DFT results

Task: estimate the rev-vdW-DF2 result for an ordered monolayer of the amine C10H6F17N (R-NH2 → RNH2*, R = 1H,1H,2H,2H-perfluorodecyl) on bare TiN(100) (3.74 molecules per nm², 2 per cell).
Answer: number of gauche defects in the tails 1 per cell, average number of bonds formed with the substrate 1 per molecule and average distance from the adsorbate's N to the surface Ti atoms it is bonded to 2.31 Å